Compound, Symmetry, System, Theory, Remark, Result
"amorphous multicomponent oxide with In, Ga and Zn cations in a mole ratio of 3:1:1", -, "O atom (bonded to 3 In; to 4 In without the defect; 1.82 Å from the defect) at interstitial H (charge -1; as a hydroxyl; nearest metals In at 2.7 Å, In at 2.7 Å, In at 2.7 Å, In at 2.8 Å and Ga at 3.1 Å)", r²SCAN, "not checked against measurements; a learned potential made the glass; metals trap two of the electrons, and in HSE06 such forms are almost never as stable as charge +1; includes a lasting rearrangement of the glass; without the cell's charged background, about 0.2 eV higher per unit of positive charge; with the core hole its sign may differ", O 1s BE shift (initial state only) vs. mean O BE of the defect-free film -0.47 eV; initial-state O 1s core-level binding energy shift relative to the same atom in the defect-free structure -1.36 eV
a-Ti45W30N25, -, generated by melt quenching, PBEsol, "its elements have begun to separate, so it may depend on the cell's size; a learned potential made the glass", typical distance from N to the nearest atom of the same element 2.74 Å; typical nearest-neighbour distance from N to W 2.14 Å; typical nearest-neighbour distance from N to Ti 2.00 Å; typical distance from W to the nearest atom of the same element 2.58 Å; typical nearest-neighbour distance from W to Ti 2.70 Å; typical distance from Ti to the nearest atom of the same element 2.75 Å
amorphous Ga2O3, -, "Ga atom (bonded to 4 O; 3.68 Å from the defect) at an O vacancy holding two H (charge 0; as two H on metals; the missing O was bonded to 3 Ga; nearest metals Ga at 1.7 Å, Ga at 2.1 Å, Ga at 2.9 Å, Ga at 3.2 Å and Ga at 3.5 Å)", LAK on r²SCAN geometries, such values missed their lab check; a learned potential made the glass, ⁷¹Ga quadrupole coupling C_Q (eQV_zz/h) -25.9 MHz
polar orthorhombic (Pca21) ZrO2 with Ce on 6.25% of the cation sites, -, "clamped to the polar phase's (001) plane at +3% biaxial strain, in its own lowest orientation, one quasi-random Zr30Ce2O64 cell", HSE06 on r²SCAN+rVV10 geometries, not checked against measurements, calculated bandgap (counting any defect levels) 3.87 eV
TiSi2, Fddd, "interstitial Ar, Ar takes a site of Si and pushes that atom out, under 1 bar of Ar, if no compound forms", r²SCAN+rVV10 on rescaled r²SCAN geometries, "not checked against measurements; the small cell strains the interstitial, raising its energy", "log₁₀ ceq (dissolved Ar atoms per host atom, T = 100 °C) -120.1; log₁₀ ceq (dissolved Ar atoms per host atom, T = 400 °C) -69.6; log₁₀ ceq (dissolved Ar atoms per host atom, T = 800 °C) -46.1"
GaN (P63mc) with Sn on 2.78% of the N sites (1.2×10²¹ cm⁻³), -, "periodic array of neutral dopants, at the undoped r2SCAN lattice, no spin-orbit coupling", LAK on r²SCAN geometries, not checked against measurements, impurity potential seen by holes 0.17 eV from EV at a crystal momentum transfer of 0.61 Å⁻¹ (rms matrix element × V_cell) 60 eV Å³
"clean Si(001)-2×1, with its top two layers of Ge", -, "reaction SiH3CH3(g) → SiH2CH3* + H* (dissociative adsorption) at the two atoms of one dimer (bare Ge and bare Ge), 2.36 nm² cell", r²SCAN+rVV10, not checked against measurements, precursor-state adsorption energy before reaction (negative = bound) -0.48 eV; ΔE_rxn from the separated reactants to the product -1.59 eV
aqueous-phase HF attack cleaving the B–O linkage of a B(OH)2-OSi(OH)3 cluster representing borosilicate glass, -, "1 additional explicit water molecule(s), etchant 1 mol/L, associative pathway", r²SCAN-D4/SMD//B3LYP-D4, this method missed its lab check, "reactant-complex free energy at 25 °C, referenced to the free reactants 11.2 kJ/mol; ΔG‡(TS1) vs. separated reactants (B–F formation + H transfer, 25 °C) 45.8 kJ/mol; ΔG(INT1, adduct) at 25 °C relative to separated reactants 47.0 kJ/mol; ΔG(separated reactants → TS2) at 25 °C (H transfer) 60.5 kJ/mol; G(INT2, adduct) − G(separated reactants) at 25 °C 11.0 kJ/mol; Gibbs free energy change at 25 °C from the separated reactants to the third transition state (2 H transfers) 43.5 kJ/mol"